Calculated properties

Crystal; Space group; System; Functional; Volume [Å³/atom]
AlGa2Sb3; F222; -; DFT-PBEsol; 22.9
Hg3BeTe4; R3m; -; DFT-r2SCAN; 32.3
NiPt4Fe5; Pmmm; -; DFT-PBEsol; 12.9
In2WOF5; I4mm; -; DFT-r2SCAN; 18.5
MoWS4; Cmm2; -; vdW-DF3-opt1; 18.0
Ca2Au5Al2; P4/mmm; +1% biaxial strain in the (100) plane; DFT-PBEsol; 19.9
Mn4Fe4Co; I4/mmm; -; MEAM (force field); 11.8
Ni8N; Fm-3m; +0.5% uniaxial strain along [001]; DFT-PBEsol; 10.0
C4S6; P21/c; -; r2SCAN+D3(BJ); 18.7
Ca2MgRh2; Immm; -; DFT-HSE06; 21.3
RhMo; Cmmm; -; DFT-r2SCAN; 14.7
Al3Sc2In2N7; I4/mmm; +1.5% biaxial strain in the (001) plane; DFT-PBEsol; 10.7
Ti2ZrBa3O9; Cmmm; at 6 GPa; rigid-ion Morse (force field); 13.0
PtCoTi2Si2; R3m; -; DFT-HSE06; 15.6
Ti3Y5N8; R-3m; uniaxially strained by -0.8% along [1-100]; HISS; 12.1
Cs2SrClI3; Immm; -; DFT-PBEsol; 48.6